Simulation summary

r2SCAN gives AuAsSe in #11 a ⟨d⟩ from the Au site to its 8 NNs of 2.952 Å.